First-principles data

1. tetragonal rutile tin dioxide, defect pair of Ga on the Sn site and Zn on the Sn site, charge -2, spin 1/2, about Cs symmetry, nucleus: Sn with 6 O at 1.99 to 2.14 Å, 2.14 Å from the atom with the most spin: DD-PBE0 on HSE06 geometries (remark: the isotropic part lacks core polarization) isotropic ¹¹⁹Sn hyperfine coupling a 166 MHz, axial ¹¹⁹Sn hyperfine coupling b (A∥ = a + 2b) 7.86 MHz
2. gaseous PMe2(tBu), name: (tert-butyl)dimethylphosphine: ωB97M-V//ωB97X-D3(BJ) (remark: not checked against measurements) adiabatic ionization energy 7.54 eV
3. bare (001) surface of C54-TiSi2, surface Si atom (bonded to H, Si and 4 Ti; level with the adsorbate-free surface's top heavy atom) beside reacted H2Se (split into HSe (on Si and Ti) and H (on Si and Ti)), coverage 0.64 per nm²: RPBE ΔSCF on r2SCAN+rVV10 geometries (remark: its lab check passed, but had no case like this; the thin slab distorts; the surface is metastable, as it has a lower form; other products may be lower) core-level Si 2p3/2 binding energy (from the Fermi level, calibrated to one measured line) 99.56 eV, core-level Si 2p3/2 binding-energy shift (relative to the substrate's own line) 0.48 eV
4. Ga2O3 (amorphous), Ga atom (neighbours O at 1.82, 1.87, 1.97 and 1.98 Å; nearest metal Ga at 2.67 Å; 3.84 Å from the defect) at an O vacancy (charge +1; the missing O was bonded to 3 Ga; nearest metals Ga at 1.9 Å, Ga at 2.2 Å, Ga at 3.1 Å, Ga at 3.1 Å and Ga at 3.2 Å): HSE06 on r2SCAN geometries (remark: a learned potential made the glass; this form is never the stable one in HSE06) net s spin on the atom (in its PAW sphere) 0.040 electrons, net p spin on the atom (in its PAW sphere) 0.045 electrons, net d spin on the atom (in its PAW sphere) 0.014 electrons
5. N2H4* dissociation to 2 NH2* on the Mo(321) surface covered with 1.2 C6H6 per nm², 1.67 nm² cell: r2SCAN+rVV10//rev-vdW-DF2 (remark: the same calculation in rev-vdW-DF2 missed its lab check on clean surfaces' barriers; no saddle was found on the path; the clean surface's cell may differ in width) energy of the proposed path's top less that on the clean surface, both relative to the gas 0.05 eV
6. zinc-blende ZnS, Bi on the S site: r2SCAN with HSE06 band edges (remark: spin-orbit coupling matters here, and is left out; the host's gap may be too narrow; this method missed its lab check) transition level above valence band (+2/+1) 0.58 eV, transition level below conduction band (+2/+1) 2.79 eV, transition level above valence band (+1/0) 1.22 eV, transition level below conduction band (+1/0) 2.16 eV, transition level above valence band (0/-1) 1.87 eV, transition level below conduction band (0/-1) 1.51 eV
7. wurtzite aluminum nitride, defect pair of Ge on the Al site and S on the N site, charge -1, spin 1/2, about Cs symmetry, nucleus: N with 4 Al at 1.81 to 2.03 Å, 2.57 Å from the atom with the most spin: HSE06 net p spin on the atom (in its PAW sphere) 0.013 electrons
8. rhombohedral barium titanate, Bi on the Ba site: DD-RSH-CAM zero phonon line (hole capture at charge 0) 3.69 eV, relaxation energy (hole capture at charge 0) 1.05 eV, mean phonon energy (hole capture at charge 0) 84 meV, lower bound on the Huang Rhys factor (hole capture at charge 0) 12.6, classical barrier to nonradiative capture (hole capture at charge 0) 1.65 eV, emission peak if radiative (hole capture at charge 0) 2.64 eV